Calculated properties

PtO2, atomically thin sheet, double layer, interlayer rotation 180°, O over a subsurface O site by PBE+D3(BJ) => lattice constant a 3.141 Å, mean distance to the nearest neighbour 2.046 Å, height between the outermost atoms 6.186 Å, spacing of the two layers' centres 4.289 Å
ordered Sc0.5Al0.25Ga0.25N (space group P3m1), 1/1 SL by PBE => electron effective mass 0.26 electron masses
MoAlN2 (space group P3m1) by PBEsol => density of states within about 0.4 eV of the Fermi level 0.621 states/eV per atom
Hg2Zn2Se2TeS (space group P3m1), 2 + 2 superlattice by Stillinger-Weber (force field) => volume 25.8 Å³ per atom
ZrSnS2Se2 (space group P222_1), 2/2 SL by PBE => hole mass (harmonic mean over directions) 1.524 m_e
WMoCSi (space group P3m1) by PET-OMat-S (machine-learned potential) => elastic constant C44 200.2 GPa, Poisson's ratio (Hill average) 0.271, longitudinal speed of sound in a polycrystal 6.500 km/s, transverse speed of sound in a polycrystal 3.641 km/s, elastic Debye temperature 518.2 K
ordered RbLiSe0.5S0.5 (space group P2_1/m), 4/4 SL by PBEsol => electron effective mass 0.28 electron masses
ordered Cd2Mg0.5Zn0.5N2 (space group P4/nmm), 2/2 SL by PBEsol => density 6.715 g/cm³, mean distance to the nearest neighbour 2.092 Å, lattice constant a 3.380 Å, lattice constant c 25.78 Å, mean distance from Zn to its 2 nearest neighbours 1.836 Å, mean distance from Mg to its 2 nearest neighbours 1.958 Å